With PBEsol, we obtain for Cu2ZnGeS4 (P-42m) a volume of 18.2 Å³ per atom.